First-principles data

WCl5 adsorbed on bare Si(100), with buckled dimers (p(2×2)), coverage 0.85 per nm², intact by r²SCAN+rVV10 (remark: this method missed its lab check; at best metastable, as a reacted form is lower in r2SCAN+rVV10) -> adsorbate binding energy Eb (more negative = stronger binding) -3.17 eV